Computed values

alpha-gallium oxide (space group R-3c, no. 167), F interstitial (F(i)) / G₀W₀@r²SCAN + r²SCAN relaxation energies (remark: a lower state may be missing; a charge may not be stable; the host's gap may be too narrow; the carriers probably lie mostly on the host's atoms; the guest may have taken a host atom's site; not converged with the cell's size; not checked against measurements) / ε(+2/+3) − Ev 1.22 eV / ε(+1/+2) − Ev 0.63 eV
beta-silicon nitride, Se substituting for N (Se(N)), N site with 3 Si ligands, mean bond length 1.73 Å, net spin moment 0 μB when the charge is +1 and 1 μB when it is 0, metastable geometry at charge +1 / HISS (remark: one charge is never the lowest (negative U); this method missed its lab check) / ε(0/+1) − Ev 4.54 eV / Ec − ε(0/+1) 2.08 eV
2H-WSe2 (space group P63/mmc), Bi on W's site / G₀W₀@r²SCAN + r²SCAN+rVV10 relaxation energies (remark: spin-orbit coupling matters here, and is left out; a charge may not be stable; a lower state may be missing; not converged with the cell's size; not checked against measurements) / ε(−2/−1) − Ev 1.23 eV
O replacing one Se atom in isolated 1L puckered SnSe / rev-vdW-DF2 (remark: such values missed their lab check) / ε(−2/0) − Ev 1.27 eV / Ec − ε(−2/0) -0.26 eV / ε(0/-2) vs. vacuum -3.26 eV
Te on S's site in free-standing monolayer 1T-ZrS2 / dielectric-dependent range-separated hybrid r²SCAN (remark: one charge is never the lowest in HSE06 (negative U); such values missed their lab check) / ε(+1/+2) − Ev 0.73 eV / Ec − ε(+1/+2) 2.12 eV / ε(+2/+1) vs. vacuum -6.77 eV / ε(0/+1) − Ev 0.63 eV / Ec − ε(0/+1) 2.23 eV / ε(+1/0) vs. vacuum -6.88 eV
wurtzite cadmium selenide (space group P6_3mc, no. 186), Cr interstitial (Cr(i)) / DD-RSH-CAM (remark: a lower state may be missing; spin-orbit coupling matters here, and is left out; less sure for a partly filled d or f shell; this method missed its lab check) / ε(+1/+2) − Ev 1.37 eV / Ec − ε(+1/+2) 0.73 eV
monoclinic hafnium oxide, Mn substituting for Hf (Mn(Hf)), total spin moment of 4 μB in the -1 charge state and 5 μB in the -2 charge state / HISS (remark: this method missed its lab check) / ε(−2/−1) − Ev 3.21 eV / Ec − ε(−2/−1) 3.37 eV
theta-alumina, vacancy–F defect pair (V(Al)–F(O)), ground-state configuration in each charge state / r²SCAN (remark: not checked against measurements) / ε(−2/−1) − Ev 1.08 eV / pressure coefficient of the (-1/-2) charge transition level with respect to the valence band edge 7 meV/GPa / pressure derivative of the (-1/-2) level depth below the conduction-band minimum 38 meV/GPa
InAs (indium arsenide), Cd substituting for In (Cd(In)) / DD-RSH-CAM + a hydrogenic model with r²SCAN's band mass (remark: spin-orbit coupling matters here, and is left out; this method missed its lab check) / ε(−1/0) − Ev 0.02 eV / Ec − ε(−1/0) 0.51 eV; vs experimental value: InAs (F-43m): defect level above the valence band 0.011 eV (for Cd, acceptor), defect level above the valence band 20 meV, or 0.02 eV (for Cd, acceptor)
O2-for-Se substitution in a free-standing octahedral (1T) HfSe2 monolayer / r²SCAN+rVV10 (remark: the same atoms are lower as another defect; such values missed their lab check) / ε(−2/0) − Ev 0.51 eV / Ec − ε(−2/0) 0.44 eV / ε(0/-2) vs. vacuum -5.39 eV
monoclinic zirconia (space group P2_1/c, no. 14), vacancy–N defect pair (V(O)–N(O)), ground-state configuration in each charge state / DD-r²SCAN (remark: its two charges lie on unlike sites or axes; not checked against measurements) / ε(−1/0) − Ev 4.88 eV / pressure coefficient of the (0/-1) charge transition level with respect to the valence band edge 7 meV/GPa / pressure derivative of the (0/-1) level depth below the conduction-band minimum -6 meV/GPa
α-tin monoxide, Ga substituting for Sn (Ga(Sn)) / DD-RSH-CAM (remark: an unsure finite-size correction; may be too deep; a charge may not be stable; the host's gap may be too wide; this method missed its lab check) / ε(−1/0) − Ev 0.21 eV / Ec − ε(−1/0) 0.29 eV
ZnO (zinc oxide), boron at the zinc position / r²SCAN with HSE06 band edges + a hydrogenic model with r²SCAN's band mass (remark: the host's gap may be too narrow; this method missed its lab check) / ε(0/+1) − Ev 2.51 eV / Ec − ε(0/+1) 0.03 eV
Al7InN8 (space group Cm, no. 8), Ar interstitial (Ar(i)), atomically ordered alloy / G₀W₀@r²SCAN + r²SCAN relaxation energies (remark: the carriers may be the host's own; a lower state may be missing; an unsure finite-size correction; the host's gap may be too narrow; not converged with the cell's size; not checked against measurements) / ε(+1/+2) − Ev 0.80 eV
substitutional N on the Si site in freestanding WSi2N4 monolayer / rev-vdW-DF2 (remark: an unsure charge correction; such values missed their lab check) / ε(−2/−1) − Ev 1.78 eV / Ec − ε(−2/−1) 0.30 eV / ε(-1/-2) vs. vacuum -3.56 eV
Si (silicon), C–Ga defect pair (C(i)–Ga(Si)), ground-state configuration in each charge state / HSE / ε(−1/0) − Ev 0.75 eV / pressure coefficient of the (0/-1) charge transition level with respect to the valence band edge -5 meV/GPa / pressure derivative of the (0/-1) level depth below the conduction-band minimum -13 meV/GPa
ferroelectric lithium tantalate, Ni interstitial (Ni(i)) / HSE (remark: a lower state may be missing; less sure for a partly filled d or f shell; a charge may not be stable; the host's gap is unsure; this method missed its lab check) / ε(+3/+4) − Ev 1.38 eV / Ec − ε(+3/+4) 4.11 eV / ε(+2/+3) − Ev 1.46 eV / Ec − ε(+2/+3) 4.03 eV / ε(+1/+2) − Ev 4.49 eV / Ec − ε(+1/+2) 1.00 eV
InP (indium phosphide), Ir substituting for In (Ir(In)), total spin moment of 2 μB in the 0 charge state and 3 μB in the -1 charge state / HSE (remark: the spin is unsure) / ε(−1/0) − Ev 1.03 eV / Ec − ε(−1/0) 0.32 eV
GaSb (gallium antimonide), Sn substituting for Ga (Sn(Ga)) / DD-RSH-CAM + a hydrogenic model with r²SCAN's band mass (remark: an unsure finite-size correction; spin-orbit coupling matters here, and is left out; this method missed its lab check) / ε(0/+1) − Ev 1.01 eV / Ec − ε(0/+1) 0.00 eV
α-TeO2 (space group P41212), interstitial H / HSE (remark: the host's gap may be too narrow; not checked against measurements) / ε(−1/+1) − Ev 2.95 eV / Ec − ε(−1/+1) 1.26 eV
CuAu-I ordered GaInAs2 (space group P-4m2, no. 115), In-site vacancy (V(In)), total spin moment of 1 μB in the 0 charge state and 2 μB in the -1 charge state / DD-r²SCAN / ε(−1/0) − Ev 0.08 eV / Ec − ε(−1/0) 0.57 eV
InGaZnO4 (space group P2/m), Os on Ga's site, with its cations ordered, net spin 1 μB at charge +2 and 0 μB at charge +1 / DD-r²SCAN (remark: the spin is unsure) / ε(+1/+2) − Ev 2.50 eV / Ec − ε(+1/+2) 1.58 eV
rutile magnesium fluoride, As interstitial (As(i)) / G₀W₀@r²SCAN + r²SCAN relaxation energies (remark: a lower state may be missing; the host's gap may be too narrow; not converged with the cell's size; not checked against measurements) / ε(0/+1) − Ev 8.08 eV / ε(−1/0) − Ev 8.83 eV / ε(−2/−1) − Ev 9.96 eV
Fe_W in free-standing monolayer 2H-WS2 / r²SCAN+rVV10 with spin–orbit coupling (remark: such values missed their lab check) / ε(−2/−1) − Ev 2.13 eV / Ec − ε(−2/−1) -0.42 eV / ε(-1/-2) vs. vacuum -3.59 eV
an extra Al atom in hydrogenated amorphous silicon carbonitride (SiCN:H) with 21% H, mean over cells' lowest sites / r²SCAN (remark: not checked against measurements; the glass is a bond-switching model; the guest binds to a flaw of the glass in some cells; an electronic state is unsure) / ε(0/+1) − Ev 1.00 eV
amorphous SiBCN with 8% H and one added Mo atom, most stable site in each amorphous cell, cell-averaged / PBEsol on r²SCAN geometries (remark: not checked against measurements; the glass is a bond-switching model; the guest binds to a flaw of the glass in some cells; this method may prefer other sites; charge or spin leaves the guest in some cells; inside a band) / ε(+1/+2) − Ev -0.12 eV
Mo on an inner site of N in free-standing monolayer MoSi2N4 / HSE (remark: such values missed their lab check) / ε(−2/−1) − Ev 2.77 eV / Ec − ε(−2/−1) -0.49 eV / ε(-1/-2) vs. vacuum -3.02 eV
single N-for-O substitution in an amorphous oxide with cation composition In:Ga:Zn = 3:1:2, O site originally coordinated by Ga (1.80 Å) and two In (2.07 and 2.24 Å) / HSE (remark: a learned potential made the glass; not checked against measurements, and a related check on crystals missed; one site in one model) / ε(−1/+1) − Ev 1.91 eV
rutile tin dioxide (space group P4_2/mnm, no. 136), La substituting for Sn (La(Sn)) / r²SCAN with HSE06 band edges + a polaron self-interaction correction (remark: less sure for a partly filled d or f shell; the host's gap may be too narrow; this method missed its lab check) / ε(−1/0) − Ev 0.95 eV / Ec − ε(−1/0) 1.90 eV
bixbyite indium oxide, Re substituting for In (Re(In)), ground-state configuration in each charge state / HSE (remark: not checked against measurements) / ε(+2/+3) − Ev 1.54 eV
quartz-type germanium dioxide, H–vacancy defect pair (H(i)–V(O)), ground-state configuration in each charge state / HSE (remark: not checked against measurements) / ε(−1/+1) − Ev 4.70 eV / pressure coefficient of the (+1/-1) charge transition level with respect to the valence band edge -3 meV/GPa / pressure derivative of the (+1/-1) level depth below the conduction-band minimum 59 meV/GPa
HfZrO4 (HZO) (space group Cmmm, no. 65), Ti substituting for Zr (Ti(Zr)) / HSE (remark: less sure for a partly filled d or f shell; the carriers may be the host's own; a charge may not be stable; the host's gap may be too narrow; this method missed its lab check) / ε(0/+2) − Ev 0.50 eV / Ec − ε(0/+2) 4.81 eV